PBE predicts that Hf2Ga (I4/mcm) has an enthalpy of formation of -0.40 eV atom⁻¹.
rev-vdW-DF2 gives octaiodotrisilane (C2) an enthalpy of formation of -0.14 eV atom⁻¹.
r2SCAN predicts that Eu2Rh3IrAs4 (P-4m2) has an enthalpy of formation of -0.87 eV atom⁻¹.
r2SCAN predicts that Be3Al4O9 (Cm) has an enthalpy of formation of -3.09 eV atom⁻¹.